AcTe2S (Cmcm)
functional: optB86b-vdW
formation energy per atom: -1.37 eV/atom

GdInI (gadolinium indium iodide) (No. 164)
functional: r2SCAN+rVV10
mass per unit volume: 6.64 g/cc
formation energy ΔEcp relative to the most competing phases: 31 meV atom⁻¹
cohesive energy (E_coh): 3.82 eV/atom

LiTl2WCl6 (lithium thallium tungsten chloride) (No. 225)
functional: r2SCAN+rVV10
average volume per atom: 24.0 A^3/atom

PbB2O3F2 (No. 157)
functional: r2SCAN+rVV10
G-modulus: 65.1 GPa
elastic modulus: 155 GPa

KCoMn2O6 (potassium cobalt manganese oxide) (No. 8)
functional: r2SCAN+U
remark: the magnetic order is undecided
max. atomic moment: 2.66 Bohr magnetons
magnetization: 0.52 T
energy advantage of parallel spin alignment over the best alternative arrangement: 0.0 meV per magnetic atom

Ca2ZnBi2 intermetallic (No. 59)
functional: DFT-r2SCAN
calculated band-gap energy: 0.00 eV

RuSe2 (ruthenium diselenide) (No. 205)
functional: DFT-r2SCAN
calculated band-gap energy: 0.50 eV
measured: band gap 0.9 eV

cubic Laves phase YCo2 (Fd-3m), no spin
functional: DFT-r2SCAN
G-modulus: 48 GPa
elastic modulus: 129 GPa

Sr2CoO4 (strontium cobalt oxide) (No. 4)
functional: r2SCAN+U
average volume per atom: 15.7 A^3/atom

GdRhF6 (gadolinium rhodium fluoride) (No. 148)
functional: r2SCAN+rVV10
max. atomic moment: 6.84 Bohr magnetons
magnetization: 0.73 T
energy advantage of parallel spin alignment over the best alternative arrangement: 0.0 meV per magnetic atom

CaPdIn2 (Cmcm)
functional: DFT-PBE
formation energy per atom: -0.62 eV/atom

NaTh3PSe5 (Pmn21)
functional: DFT-HSE06
calculated minimum direct energy gap: 0.62 eV